Cu2GdNaP2 (P-3m1), (0001)-oriented surface; RPBE; ΔE‡(NH3* dissociation, RPBE): 1.34 eV; dissociative adsorption barrier of gas-phase NH3 (RPBE): 0.89 eV; RPBE energy of NH3 fragments coadsorbed on neighboring sites: 0.50 eV; ETS for NH3 dissociation in RPBE: 0.89 eV; DFT-RPBE adsorption energy Ead of molecularly adsorbed NH3: -0.44 eV
Cu3Gd2Sn6 (I4mm), (001)-oriented surface; RPBE; ΔE‡(NH3* dissociation, RPBE): 1.25 eV; dissociative adsorption barrier of gas-phase NH3 (RPBE): 0.59 eV; RPBE energy of NH3 fragments coadsorbed on neighboring sites: 0.00 eV; ETS for NH3 dissociation in RPBE: 0.59 eV; DFT-RPBE adsorption energy Ead of molecularly adsorbed NH3: -0.65 eV
Au3LiNa2 (P63/mmc), (0001)-oriented surface; RPBE; ΔE‡(NH3* dissociation, RPBE): 1.26 eV; dissociative adsorption barrier of gas-phase NH3 (RPBE): 0.67 eV; RPBE energy of NH3 fragments coadsorbed on neighboring sites: -0.10 eV; ETS for NH3 dissociation in RPBE: 0.67 eV; DFT-RPBE adsorption energy Ead of molecularly adsorbed NH3: -0.59 eV